{"compound": "FeMn3PtNi4", "space_group": "No. 44", "method": "DFT (PBEsol)", "remark": "not the ground state", "average distance d_avg from Mn to the 12 nearest atoms [Å]": 2.563}
{"compound": "Ni4Mn3Cu", "space_group": "No. 42", "method": "DFT (r2SCAN)", "average distance d_avg from Mn to the 12 nearest atoms [Å]": 2.589}